First-principles data

Within r2SCAN+rVV10, monoclinic Ba₄IrSe (No. 12) is found to have a worst-axis ρ_0λ of 111 ×10⁻¹⁶ Ω m².
Within DFT (r2SCAN), orthorhombic Cs₂HPO₃ (No. 62) is found to have an electron DOS effective mass of 4.7 m₀, an effective density of states in the conduction band at 300 K of 2.6e+20 cm^-3, a gap to the next-higher conduction band of 0.00 eV, an effective mass (holes) of 12 m₀, a DOS effective mass m*_DOS (holes) of 10 m₀ and an effective density of states at the valence band edge at 300 K of 8.2e+20 cm^-3.
Within DFT (r2SCAN), monoclinic Na₂ScPuS₄ (No. 10) is found to have an electron DOS effective mass of 13 m₀, an effective density of states in the conduction band at 300 K of 1.2e+21 cm^-3, an energy separation to the next conduction band of the same spin of 0.05 eV, an effective mass (holes) of 16 m₀, a DOS effective mass m*_DOS (holes) of 7.5 m₀ and an effective density of states at the valence band edge at 300 K of 5.2e+20 cm^-3.
EuSb2O4Cl (P4/mmm) was studied in DFT (r2SCAN), where its Sb 5p orbital occupancy per atom equals 1.5, its band center ε_5p − E_VBM of occupied Sb states equals -4.14 eV, its O 2p orbital occupancy per atom equals 4.9, its band center ε_2p − E_VBM of occupied O states equals -3.44 eV, its Cl 3p orbital occupancy per atom equals 5.6 and its band center ε_3p − E_VBM of occupied Cl states equals -2.08 eV.